AlGaNbTi (space group Pmmm, #47), +1% (100) biaxial strain by PET-OMat-S (machine-learned potential) → lowest optical phonon at the zone centre (negative if imaginary) 159.6 cm⁻¹
Hf4CN3 (space group P-3m1, #164) by HISS → calculated band gap 0.0 eV
In2AlGaAs2PSb (space group Pm, #6) by PET-OMat-S (machine-learned potential) → volume 27 Å³ per atom
FeK2GeTe4 (space group I-42m, #121) by PBEsol → volume 31 Å³ per atom
SnPb3SeTe3 (space group P4/mmm, #123), +2% (001) biaxial strain by r2SCAN → lattice constant a 4.624 Å, lattice constant c 12.80 Å, density 7.291 g/cm³, mean distance to the nearest neighbour 3.167 Å, shortest distance from Te to its first shell of neighbours 3.177 Å, longest distance from Te to its first shell of neighbours 3.298 Å
Al2Ti5 (space group C2/m, #12), 6 GPa by SCAN+rVV10 → calculated band gap 0.0 eV
Mo3NbHf (space group R3m, #160), same cell size and shape as TaNbMo3 by LAK → density of states within about 0.2 eV of the Fermi level 0.724 states/eV per atom
Sc2Co3Ga (space group R-3m), at 5 GPa by optPBE-vdW → lowest optical phonon at the zone centre (negative if imaginary) 101.0 cm⁻¹
InPdTi (space group Cmcm, #63) by AM05 → density of states within about 0.2 eV of the Fermi level 0.866 states/eV per atom, spin polarisation near the Fermi level -10.23 %, largest spin moment on one atom 0.325 μB
AlAuLa (space group C2/m, #12) by PBEsol → volume 24 Å³ per atom
TaNb3V4Al4 (space group Pmm2) by SevenNet-0 (machine-learned potential) (remark: doubtful: it relaxed to a cell whose proportions differ from the given one's by over 8%) → bulk modulus 142 GPa
Al6Sc2Y (space group P6/mmm, #191) by r2SCAN → lattice constant a 7.748 Å, lattice constant c 3.327 Å, density 3.271 g/cm³, mean distance to the nearest neighbour 2.715 Å
Al2Zn3Y (space group P6/mmm, #191) by LDA → formation energy -0.3 eV per atom
Ir2Mo (space group Cmcm, #63) by r2SCAN → electron-phonon coupling constant λ 0.381, electrons' mean free path at 300 K 8.225 nm
Al3As2Sb (space group I-4m2), -1.5% biaxial strain in the (001) plane by PBEsol → volume 24 Å³ per atom
AlNiRuSc (space group F-43m, #216) by GAM → volume 15 Å³ per atom